* orthorhombic YCrO3, +2% biaxial strain in the (100) plane: GGA-PBE (remark: not the ground state; doubtful: the k-points may have missed a band edge, or a crossing of bands) conduction-band effective mass 2.47 mₑ
* Y2Zr2O7 (Fd-3m), -2.4% biaxial strain in the (001) plane, other dimensions held: r²SCAN conduction-band effective mass 0.76 mₑ
* MgCdSn2O6 (R3, rhombohedral): GGA-PBE conduction-band effective mass 0.22 mₑ
* cubic perovskite KTaO3, +2.4% biaxial strain in the (111) plane: revPBE (remark: doubtful: the result may have an error that comes from the set-up or the analysis) conduction-band effective mass 0.41 mₑ; vs lab value: KTaO3 (Pm-3m): electron mass 0.5 m_e (density-of-states, degenerate n-type, Schottky barrier tunnelling)
* SiGe (P21/m), -1% biaxial strain in the (001) plane: GGA-PBEsol (remark: doubtful: the gap is so narrow that the bands may be inverted) conduction-band effective mass 0.26 mₑ
* B1 KBr, at 2 GPa: r²SCAN conduction-band effective mass 0.37 mₑ; vs lab value: KBr (Fm-3m) at ambient pressure: electron mass 0.7 m_e (polaron mass, cyclotron resonance)
* RbLiMgF4 (P4/mmm, tetragonal), at 2 GPa: r²SCAN conduction-band effective mass 0.58 mₑ
* CdMgGa4O8 (F-43m, cubic): DFT-LDA conduction-band effective mass 0.24 mₑ
* RbAu3Se2 (P-3m1, trigonal), +1.2% biaxial strain in the (0001) plane: GGA-PBEsol conduction-band effective mass 0.29 mₑ
* Ge2SiN4 (Imma, orthorhombic), +3.6% shear strain between [001] and [100]: GGA-PBEsol (remark: doubtful) conduction-band effective mass 0.37 mₑ
* Zn6Te5Se (P31m): DFT-LDA conduction-band effective mass 0.09 mₑ
* Ge4S2SeTe (Cm, monoclinic): rev-vdW-DF2 conduction-band effective mass 0.24 mₑ